Computed values

r²SCAN+U predicts that VNbF6(101) surface (#2) (terminated by half a layer of F, with F beneath, from the bulk band edges) has an E_vac − E_VBM of 4.73 eV.
HSE06 predicts that Al2Cu2SeS3(110) surface (#5) (Se-terminated, with Al beneath, from the bulk band edges) has an E_vac − E_VBM of 6.23 eV.
r2SCAN predicts that BaZn3B2O6F2(0001) surface (#147) (terminated by half a layer of Ba, with F beneath, from the bulk band edges) has an E_vac − E_VBM of 5.12 eV.
r2SCAN predicts that Cd2OS(010) surface (#8) (Cd2OS-terminated, with Cd2OS beneath, from the bulk band edges) has an E_vac − E_VBM of 5.97 eV.